RPBE on rescaled r²SCAN geometries gives a free-standing 0.98 nm diameter [110] nanowire of RuAl (space group Pm-3m) (24 atoms per repeat, as Al12Ru12, 300 K, current along the wire) (remark: not checked against measurements) a ballistic conductance of 7.28 G₀, a ballistic conductance per cross-sectional area of 0.729 ×10¹⁵ S/m², a ratio to the bulk's ballistic conductance per area of 0.549, a ratio to the bulk's conductivity (at the same constant relaxation time) of 0.381 and a share of the ballistic conductance in the majority spin channel of 43 %.
RPBE on rescaled r²SCAN geometries gives an unsupported Ø 0.62 nm nanowire with [0001] axial orientation, made of hexagonal TaN (space group P6̄m2) (longitudinal transport at 300 K, one 8-atom Ta₄N₄ unit per period) (remark: not checked against measurements; partly reconstructed from the ideal cut) a ballistic conductance of 2.12 G₀, a ballistic conductance per cross-sectional area of 0.539 ×10¹⁵ S/m², a ratio to the bulk's ballistic conductance per area of 19.3, a ratio to the bulk's conductivity (at the same constant relaxation time) of 35.3 and a share of the ballistic conductance in the better-conducting spin channel of 50 %.
PBEsol + non-self-consistent spin-orbit coupling on rescaled r²SCAN geometries predicts that an unsupported Ø 1.09 nm nanowire with [111] axial orientation, made of cubic PtAl (space group P2₁3) (longitudinal transport at 300 K, one 54-atom Al₂₇Pt₂₇ unit per period) (remark: not checked against measurements; partly reconstructed from the ideal cut; the k-mesh may miscount a channel) has a ballistic conductance (Fermi level shifted by -0.2 eV) of 2.32 G₀, a ballistic conductance (Fermi level shifted by -0.1 eV) of 2.46 G₀, a ballistic conductance (Fermi level shifted by +0.1 eV) of 2.25 G₀ and a ballistic conductance (Fermi level shifted by +0.2 eV) of 2.64 G₀.
PBEsol + non-self-consistent spin-orbit coupling on rescaled r²SCAN geometries gives an unsupported Ø 0.59 nm nanowire with [100] axial orientation, made of cubic IrAl (space group Pm3̄m) (longitudinal transport at 300 K, one 6-atom Al₃Ir₃ unit per period) (remark: not checked against measurements; functionals differ widely on its moments; its moments gain little, and may vanish with more k-points) a ballistic conductance (Fermi level shifted by -0.2 eV) of 4.00 G₀, a ballistic conductance (Fermi level shifted by -0.1 eV) of 4.51 G₀, a ballistic conductance (Fermi level shifted by +0.1 eV) of 3.98 G₀ and a ballistic conductance (Fermi level shifted by +0.2 eV) of 3.50 G₀.
r²SCAN gives an unsupported Ø 0.47 nm nanowire with [110] axial orientation, made of cubic NiSi₂ (space group Fm3̄m) (longitudinal transport at 300 K, one 5-atom Ni₂Si₃ unit per period) (remark: not checked against measurements; magnetic here, unlike the bulk, perhaps spuriously; its moments gain little, and may vanish with more k-points) a ballistic conductance of 2.49 G₀, a ballistic conductance per cross-sectional area of 1.13 ×10¹⁵ S/m², a ratio to the bulk's ballistic conductance per area of 2.05, a ratio to the bulk's conductivity (at the same constant relaxation time) of 1.79 and a share of the ballistic conductance in the majority spin channel of 21 %.
r²SCAN gives an unsupported Ø 1.53 nm nanowire with [21̄1̄0] axial orientation, made of hexagonal Os (space group P6₃/mmc) (36 atoms per unit cell, T = 300 K, transport along the wire axis) (remark: not checked against measurements) a ballistic conductance (Fermi level shifted by -0.2 eV) of 32.6 G₀, a ballistic conductance (Fermi level shifted by -0.1 eV) of 33.9 G₀, a ballistic conductance (Fermi level shifted by +0.1 eV) of 32.6 G₀ and a ballistic conductance (Fermi level shifted by +0.2 eV) of 29.2 G₀.
PBEsol on rescaled r²SCAN geometries gives a free-standing 1.28 nm diameter [010] nanowire of NiSi (space group Pnma) (36 atoms per repeat, as Ni18Si18, 300 K, current along the wire) (remark: not checked against measurements) a ballistic conductance (Fermi level shifted by -0.2 eV) of 8.58 G₀, a ballistic conductance (Fermi level shifted by -0.1 eV) of 8.26 G₀, a ballistic conductance (Fermi level shifted by +0.1 eV) of 7.53 G₀ and a ballistic conductance (Fermi level shifted by +0.2 eV) of 7.46 G₀.
RPBE on rescaled r²SCAN geometries gives an unsupported Ø 1 nm nanowire with [100] axial orientation, made of cubic Ir (space group Fm3̄m) (21 atoms per unit cell, T = 300 K, transport along the wire axis) (remark: not checked against measurements) a ballistic conductance of 8.52 G₀, a ballistic conductance per cross-sectional area of 0.832 ×10¹⁵ S/m², a ratio to the bulk's ballistic conductance per area of 0.414 and a ratio to the bulk's conductivity (at the same constant relaxation time) of 0.187.
r²SCAN predicts that an unsupported Ø 0.42 nm nanowire with [001] axial orientation, made of orthorhombic IrSi (space group Pnma) (longitudinal transport at 300 K, one 6-atom Ir₃Si₃ unit per period) (remark: not checked against measurements; partly reconstructed from the ideal cut; magnetic here, unlike the bulk, perhaps spuriously) has a ballistic conductance (Fermi level shifted by -0.2 eV) of 0.608 G₀, a ballistic conductance (Fermi level shifted by -0.1 eV) of 0.0625 G₀, a ballistic conductance (Fermi level shifted by +0.1 eV) of 0.0770 G₀ and a ballistic conductance (Fermi level shifted by +0.2 eV) of 0.705 G₀.
r²SCAN gives an unsupported Ø 0.8 nm nanowire with [0001] axial orientation, made of hexagonal Ru (space group P6₃/mmc) (16 atoms per unit cell, T = 300 K, transport along the wire axis) (remark: not checked against measurements; magnetic here, unlike the bulk, perhaps spuriously) a ballistic conductance (Fermi level shifted by -0.2 eV) of 5.55 G₀, a ballistic conductance (Fermi level shifted by -0.1 eV) of 5.01 G₀, a ballistic conductance (Fermi level shifted by +0.1 eV) of 2.60 G₀ and a ballistic conductance (Fermi level shifted by +0.2 eV) of 4.57 G₀.
PBEsol on rescaled r²SCAN geometries predicts that an unsupported Ø 1.46 nm nanowire with [100] axial orientation, made of cubic RhAl (space group Pm3̄m) (longitudinal transport at 300 K, one 38-atom Al₁₉Rh₁₉ unit per period) (remark: not checked against measurements) has a ballistic conductance of 10.6 G₀, a ballistic conductance per cross-sectional area of 0.490 ×10¹⁵ S/m², a ratio to the bulk's ballistic conductance per area of 1.02 and a ratio to the bulk's conductivity (at the same constant relaxation time) of 0.820.
RPBE on rescaled r²SCAN geometries gives a free-standing 1.68 nm diameter [111] nanowire of Al3Sc (space group Pm-3m) (92 atoms per repeat, as Al69Sc23, 300 K, current along the wire) (remark: not checked against measurements; the k-mesh may miscount a channel) a ballistic conductance (Fermi level shifted by -0.2 eV) of 6.29 G₀, a ballistic conductance (Fermi level shifted by -0.1 eV) of 5.79 G₀, a ballistic conductance (Fermi level shifted by +0.1 eV) of 5.30 G₀ and a ballistic conductance (Fermi level shifted by +0.2 eV) of 5.65 G₀.
PBEsol + non-self-consistent spin-orbit coupling on rescaled r²SCAN geometries gives an unsupported Ø 0.48 nm nanowire with [110] axial orientation, made of cubic Au (space group Fm3̄m) (3 atoms per unit cell, T = 300 K, transport along the wire axis) (remark: not checked against measurements) a ballistic conductance of 3.00 G₀, a ballistic conductance per cross-sectional area of 1.32 ×10¹⁵ S/m², a ratio to the bulk's ballistic conductance per area of 1.43 and a ratio to the bulk's conductivity (at the same constant relaxation time) of 1.20.
PBEsol on rescaled r²SCAN geometries gives an unsupported Ø 0.47 nm nanowire with [111] axial orientation, made of cubic Mo (space group Im3̄m) (3 atoms per unit cell, T = 300 K, transport along the wire axis) (remark: not checked against measurements; the relaxation wasn't fully converged; functionals differ widely on its moments) a ballistic conductance of 6.98 G₀, a ballistic conductance per cross-sectional area of 3.19 ×10¹⁵ S/m², a ratio to the bulk's ballistic conductance per area of 2.47 and a ratio to the bulk's conductivity (at the same constant relaxation time) of 1.54.
PBEsol on rescaled r²SCAN geometries gives an unsupported Ø 0.78 nm nanowire with [100] axial orientation, made of cubic CoSi (space group P2₁3) (longitudinal transport at 300 K, one 20-atom Co₁₀Si₁₀ unit per period) (remark: not checked against measurements; functionals differ widely on its moments) a ballistic conductance (Fermi level shifted by -0.2 eV) of 2.58 G₀, a ballistic conductance (Fermi level shifted by -0.1 eV) of 1.56 G₀, a ballistic conductance (Fermi level shifted by +0.1 eV) of 2.63 G₀ and a ballistic conductance (Fermi level shifted by +0.2 eV) of 2.30 G₀.
r²SCAN gives an unsupported Ø 0.95 nm nanowire with [110] axial orientation, made of tetragonal WSi₂ (space group I4/mmm) (longitudinal transport at 300 K, one 24-atom W₈Si₁₆ unit per period) (remark: not checked against measurements; partly reconstructed from the ideal cut) a ballistic conductance (Fermi level shifted by -0.2 eV) of 2.87 G₀, a ballistic conductance (Fermi level shifted by -0.1 eV) of 2.65 G₀, a ballistic conductance (Fermi level shifted by +0.1 eV) of 2.69 G₀ and a ballistic conductance (Fermi level shifted by +0.2 eV) of 1.94 G₀.